{"formula": "MnCoTe2S2", "sg": "Pm, monoclinic", "xc": "GGA-PBE", "E_f [eV/atom]": -0.23}
{"formula": "WSiC2", "sg": "P3m1", "xc": "PET-OMat-S (machine-learned potential)", "E_f [eV/atom]": 0.30}